compound & space group & system & functional & calculated energy band gap [eV] \\
\hline
BaLaCd10 intermetallic & Pmmm, No. 47 & - & GGA-PBE & 0.0 \\
ordered Hf0.75Ti0.25S2 & - & 2D sheet, in-plane εxx = εyy = +1% & HSE06+D3(BJ) & 1.5 \\